{"compound": "tetragonal Ru3IrNiAl5", "space_group": "P4mm, No. 99", "system": "iron-on-nickel substitution, 1 in 4", "method": "DFT-r2SCAN", "remark": "doubtful", "total spin moment per cell [Bohr magnetons]": 2.93, "largest local magnetic moment (spin contribution) [Bohr magnetons]": 2.656}
{"compound": "PBr5", "space_group": "Pbcm", "system": "(001) surface, 8.4 Å film", "method": "HISS+SOC", "conduction band minimum below the vacuum level [eV]": 3.92}
{"compound": "monoclinic CaAu8Al4", "space_group": "C2/m, No. 12", "method": "DFT-HSE06", "electronic density of states near the Fermi level (within about 0.4 eV) [states/eV per atom]": 0.263}
{"compound": "tetragonal Ag2CuInS4", "space_group": "I-4, No. 82", "system": "neutral silver vacancy (site 2 of 2), 32-atom cell, from the pure elements", "method": "DFT-HSE06", "remark": "doubtful: it includes the strain energy of another functional's geometry", "E_f [eV]": 2.05}
{"compound": "orthorhombic TaV2Ge6", "space_group": "C222, No. 21", "system": "(001) surface plane, 6.6 Å film", "method": "DFT-r2SCAN", "total magnetic moment per atom [μ_B/atom]": 0.50}
{"compound": "AgCuAl6", "space_group": "Fm-3m", "system": "Mn substituting for Cu, 1 in 4", "method": "DFT (LDA)", "electronic density of states near the Fermi level (within about 0.4 eV) [states/eV per atom]": 0.409, "total spin moment per cell [Bohr magnetons]": 2.285, "largest local magnetic moment (spin contribution) [Bohr magnetons]": 2.300}
{"compound": "tetragonal Ca3ScAu4", "space_group": "P4/mmm, No. 123", "system": "gallium-on-gold substitution (14-fold site), 1 in 16", "method": "SG4", "remark": "doubtful: it includes the strain energy of another functional's geometry", "energy of substitution [eV]": 0.55}
{"compound": "6R-TaSe2", "space_group": "R3m, No. 160", "system": "tungsten-on-tantalum substitution (site 1 of 2), 1 in 8", "method": "rVV10", "lattice parameter a [Å]": 3.498, "lattice parameter c [Å]": 38.17, "⟨d⟩ from the doped site to its 6 NNs [Å]": 2.606, "volume change per atom [%]": -0.972}
{"compound": "hexagonal Ni7Cu2", "space_group": "P-62m, No. 189", "method": "DFT-PBEsol", "elastic stiffness c13 [GPa]": 120.5, "elastic stiffness c33 [GPa]": 389.1, "elastic stiffness c44 [GPa]": 36.79, "largest local magnetic moment (spin contribution) [Bohr magnetons]": 0.685, "Poisson's ratio (Voigt–Reuss–Hill average)": 0.360, "longitudinal wave velocity of the polycrystalline aggregate [km s⁻¹]": 5.656}
{"compound": "hexagonal Pd2InSb", "space_group": "P-6m2, No. 187", "system": "gallium-on-antimony substitution, 1 in 8", "method": "DFT-r2SCAN", "remark": "doubtful", "energy of substitution [eV]": 0.01}
{"compound": "rhombohedral MgLa2HfO6", "space_group": "R-3, No. 148", "method": "SevenNet-l3i5 (machine-learned potential)", "lowest zone-centre optic mode frequency (negative when imaginary) [cm^-1]": -40.69}
{"compound": "tetragonal Cu2HgO4", "space_group": "I4_1/amd, No. 141", "system": "neutral mercury vacancy, 28-atom cell", "method": "DFT-HSE06", "calculated HOMO-LUMO gap [eV]": 0.753, "total spin moment per cell [Bohr magnetons]": 2, "largest local magnetic moment (spin contribution) [Bohr magnetons]": 0.437}